Simulation summary

Within r2SCAN+rVV10, Cs3LiZnGaSb3 (No. 174) is found to have a shear modulus of 16 GPa and a Young's modulus of 39 GPa.
Cu2MgTiO4 (P2/m) was studied in r2SCAN+U, where its shear modulus equals 58 GPa and its Young's modulus equals 154 GPa.